First-principles data

- VO$_{2}$F (vanadium dioxyfluoride) (P4/mmm, #123), lattice parameters set to NbO$_{2}$F values: GGA-PBEsol computed band gap 0.00 eV